trigonal HfSnS₂Te₂ [P3m1]; N12; mean density of states in a window of roughly ±0.4 eV centred on E_F 0.256 states/eV per atom
orthorhombic ScB₂C [Pmma]; r²SCAN; mean density of states in a window of roughly ±0.4 eV centred on E_F 0.245 states/eV per atom
tetragonal Fe₅CoPt₂ intermetallic [I4/mmm], neutral Co vacancy, supercell of 32 atoms; PBEsol; mean density of states in a window of roughly ±0.4 eV centred on E_F 1.166 states/eV per atom; spin polarization around the Fermi energy -28.21 %; total spin moment per cell 59.82 Bohr magnetons; maximum spin magnetic moment on a single atom 2.703 Bohr magnetons
tetragonal Hf₂Ti₂BiSb (hafnium titanium bismuth antimonide) [I4mm], In at the Sb position, 1/5 substitution; HISS; mean density of states in a window of roughly ±0.4 eV centred on E_F 0.450 states/eV per atom
CaIrO3 [Pnma]; HISS; mean density of states in a window of roughly ±0.4 eV centred on E_F 0.295 states/eV per atom
trigonal AuSnSb (gold tin antimonide) [P3m1], neutral Sb self-interstitial, supercell of 27 atoms; r2SCAN+D3(BJ); mean density of states in a window of roughly ±0.4 eV centred on E_F 0.440 states/eV per atom
trigonal CaCu₆Sb₄ (calcium copper antimonide) [P3], neutral Ca on the Sb site (9-fold site), supercell of 33 atoms; HSE06; mean density of states in a window of roughly ±0.4 eV centred on E_F 0.287 states/eV per atom
Mg12PdIn3 [P4/mmm], neutral Mg vacancy (site 2 of 5), 32-atom cell; vdW-DF-C09; mean density of states in a window of roughly ±0.4 eV centred on E_F 0.420 states/eV per atom
rhombohedral Hf₃Ti₃VN₇ (hafnium titanium vanadium nitride) [R3m], Mo at the Hf position (site 1 of 3), 16.7% Mo doping; r²SCAN; mean density of states in a window of roughly ±0.4 eV centred on E_F 0.451 states/eV per atom
Mg3Al13 [Amm2], Mn substituting for Mg (next to 10 Al and 2 Mg), 1 in 6; LDA; mean density of states in a window of roughly ±0.4 eV centred on E_F 0.395 states/eV per atom; spin polarization around the Fermi energy -5.89 %; total spin moment per cell 2.895 Bohr magnetons; maximum spin magnetic moment on a single atom 3.246 Bohr magnetons
monoclinic Ga₃Al₂N₃SbAs [Cm]; PBEsol (remark: doubtful); mean density of states in a window of roughly ±0.4 eV centred on E_F 0.153 states/eV per atom
tetragonal PtAl₄Si (platinum aluminum silicide) [P4/mmm]; LDA; mean density of states in a window of roughly ±0.4 eV centred on E_F 0.301 states/eV per atom
orthorhombic Zr₃AlO (zirconium aluminum oxide) [Cmcm], neutral Al self-interstitial, supercell of 30 atoms; HSE06; mean density of states in a window of roughly ±0.4 eV centred on E_F 0.455 states/eV per atom
rhombohedral nickel monotelluride (NiTe) [R3m], P at the Te position, 1/15 substitution; r²SCAN; mean density of states in a window of roughly ±0.4 eV centred on E_F 0.497 states/eV per atom
orthorhombic W₃MoN₄ (tungsten molybdenum nitride) [Pmn2₁]; vdW-DF2; mean density of states in a window of roughly ±0.4 eV centred on E_F 0.548 states/eV per atom
tetragonal BaCaTa₂O₆ (barium calcium tantalum oxide) [P4/mmm], neutral O vacancy (6-fold site), supercell of 30 atoms; vdW-DF3-opt1; mean density of states in a window of roughly ±0.4 eV centred on E_F 0.247 states/eV per atom
orthorhombic Ti₂TaNbC₄ (titanium tantalum niobium carbide) [Pmmm]; HSE03; mean density of states in a window of roughly ±0.4 eV centred on E_F 0.223 states/eV per atom
YAlGe [I4/mmm], Zn substituting for Al, 1 in 10; HSE06; mean density of states in a window of roughly ±0.4 eV centred on E_F 0.338 states/eV per atom
monoclinic V₆BC₃ [C2/m]; HSE06; mean density of states in a window of roughly ±0.4 eV centred on E_F 0.326 states/eV per atom
monoclinic Ti₂TaWAl₈ intermetallic [Pm]; r²SCAN; mean density of states in a window of roughly ±0.4 eV centred on E_F 0.483 states/eV per atom
tetragonal LaCu₂F₈ (lanthanum copper fluoride) [I422], neutral Cu vacancy, supercell of 33 atoms; HSE06; mean density of states in a window of roughly ±0.4 eV centred on E_F 0.165 states/eV per atom; total spin moment per cell 0.000 Bohr magnetons; maximum spin magnetic moment on a single atom 0.073 Bohr magnetons
orthorhombic Ta₄NbV₃C₈ (tantalum niobium vanadium carbide) [Pmm2], neutral Ta vacancy (site 1 of 3), supercell of 32 atoms; SOGGA; mean density of states in a window of roughly ±0.4 eV centred on E_F 0.370 states/eV per atom
hexagonal Mg₃Zr intermetallic [P6₃/mmc], neutral Zr vacancy, supercell of 24 atoms; PBEsol; mean density of states in a window of roughly ±0.4 eV centred on E_F 0.736 states/eV per atom
orthorhombic HfWSi (hafnium tungsten silicide) [Pnma], Re at the W position, 1/8 substitution; HSE03; mean density of states in a window of roughly ±0.4 eV centred on E_F 0.370 states/eV per atom